{"compound": "α-Mg2C3", "system": "substitutional Ga impurity at the Mg site (GaMg), site fraction 1/12", "method": "HSE06 hybrid DFT", "remark": "doubtful: it includes the strain energy of another functional's geometry", "substitution energy [eV]": 2.59}
{"compound": "triclinic ordered InP0.5Sb0.5", "space_group": "P1, No. 1", "system": "neutral missing P atom (VP) (site 1 of 2), supercell of 36 atoms", "method": "r2SCAN meta-GGA", "remark": "doubtful: a missing or small moment may come from starting with too little spin, or none", "calculated gap between filled and empty levels [eV]": 0.000}